DFT results

- regular As–As bond with an extra S near the interface of As-terminated In0.5Ga0.5As(001) capped by Al2O3, 1.2 Å into the In0.5Ga0.5As from interface 1, the upper As-terminated (001) face of In0.5Ga0.5As against Al2O3: HISS (remark: one site in one model; the passivant doesn't stay bonded at the defect; includes a wider rearrangement of the stack; the same calculation in HSE06 missed its lab check) (+1/0) charge transition level above the VBM of In0.5Ga0.5As 0.39 eV